DFT results

HSE06 gives trigonal ordered Cd<sub>0.75</sub>Hg<sub>0.25</sub>SnSe (P3m1, #156) (remark: doubtful: the cells may differ in a second way, such as a distortion that only some of them made, so their differences needn't come from the stated change) a mixing enthalpy with respect to P3m1 HgSnSe and P3m1 CdSnSe of -22.21 meV/atom.